DFT results

According to DFT (PBE), ordered Cd₀.₅Mg₀.₂₅Zn₀.₂₅S₀.₅Se₀.₅ in Fmm2 has a mean electron effective mass of 0.14 m_e.
According to PBEsol+D3(BJ), a 2D sheet of cupric bromide in C2/m (4-layer slab) has a density of states within about 0.2 eV of the Fermi level of 0.684 states/eV per atom.
At the DFT (PBEsol) level, YAl₄N₅ in R3̄m shows a lattice constant a of 2.990 Å and a lattice constant c of 36.64 Å.
At the DFT (PBEsol) level, Ba₄SO₃ in Pm3̄m shows a mean electronic relative permittivity of 4.656, a long-wavelength refractive index (mean over directions) of 2.158 and a birefringence (extraordinary less ordinary index) of 0.000.
According to DFT (PBEsol), a neutral B interstitial in w-boron nitride (36-atom cell, N-rich growth conditions) has a formation energy of 14.70 eV.
At the DFT (PBEsol) level, a neutral N interstitial in Ru in Fm-3m (27-atom cell, from the pure elements) shows a formation energy of 0.22 eV.
At the DFT (PBEsol) level, Mg substituting for Al in Ga2AlN3 in I-4m2 (1 in 5) (remark: doubtful) shows a net spin moment of the cell of 0.105 μB and a largest spin moment on one atom of 0.010 μB.
According to DFT-LDA, α-cristobalite silicon dioxide in P4₁2₁2 (remark: doubtful: it includes the strain energy of another functional's geometry) has a formation energy of -2.99 eV/atom. Experiment gives it a formation enthalpy of -909.5 kJ/mol (α-cristobalite, 298 K).
According to DFT (PBEsol), the (100) SnPb₂CGe₂ surface in I4̄m2 (thickness t = 4.2 Å) (remark: doubtful) has a density of states within about 0.2 eV of the Fermi level of 0.079 states/eV per atom.
At the DFT (PBEsol) level, LaRu3SiSb in P-6m2 shows a volume of 18.1 Å³/atom.
According to r2SCAN meta-GGA, Hg2Zn3S4Se in R3m has a formation energy of -0.63 eV/atom.
According to DFT (PBEsol), the (010) surface of InAl3N4 in Cm (6.4 Å film) has a surface energy of 1.93 J/m2.
At the DFT-LDA level, a Sb dopant on a Pt site (next to 2 S and 4 Se) in ordered PtS₀.₅Se₁.₅ in Pm (25% Sb doping) shows a density of states within about 0.4 eV of the Fermi level of 0.359 states/eV per atom.
According to DFT-LDA, a neutral Se vacancy in Se in P3121 (27-atom cell) has a net spin moment of the cell of 0.000 μB and a largest spin moment on one atom of 0.000 μB.
At the MACE-MPA-0+D3(BJ) (machine-learned potential) level, HfSnSi₂O₈ in Immm shows an elastic Debye temperature of 681.9 K.
At the r2SCAN+D3(BJ) level, a 2D sheet of HfSnS₂Se₂ in P2/m (1-layer-thick film) shows an ionization energy of 6.46 eV.
According to HSE06@PBE, neutral Al on the In site in ordered In₀.₂₅Al₀.₇₅As₀.₂₅P₀.₂₅Sb₀.₅ in Pmm2 (calculated in a cell of 32 atoms) has a calculated widest gap near the Fermi level of 1.113 eV and a calculated gap between filled and empty levels of 1.113 eV.
At the rev-vdW-DF2 level, a neutral N interstitial in 1T-TiS2 in P-3m1 (under +1% of biaxial strain in the (0001) plane, 27-atom cell) shows a largest shift of a host atom of 0.839 Å.
At the DFT-LDA level, the (101̄0) rubidium graphite surface in P6/mmm (thickness t = 4.3 Å) shows a density of states within about 0.2 eV of the Fermi level of 0.203 states/eV per atom.
At the DFT (PBE) level, the (100) surface of ZrO2 in Pca21 (10.6 Å film) shows an electron affinity of 3.31 eV. Experiment gives ZrO2 (phase not stated) an electron affinity of 2.07 eV.
At the r2SCAN meta-GGA level, a neutral vacancy on the Al sublattice (next to 3 As and 1 P) in ordered In₀.₅Al₀.₅P₀.₇₅As₀.₂₅ in R3m (calculated in a cell of 32 atoms) shows a mean outward shift of the defect site's first shell of neighbours of 0.045 Å and a largest shift of a host atom of 0.348 Å.
At the r2SCAN+rVV10 level, the (100) ordered W₀.₈Mo₀.₂ surface in C2/m (thickness t = 12.9 Å) shows a density of states within about 0.2 eV of the Fermi level of 0.659 states/eV per atom.
According to DFT (PBEsol), the (112̄0) GaTaC₂ surface in R3m (thickness t = 3.4 Å) (remark: doubtful: it includes the strain energy of another functional's geometry) has a surface energy of 1.93 J/m2.
According to PW91, a 2D sheet of WMo₂S₆ in Cm (1-layer-thick film) has an ionization energy of 5.89 eV.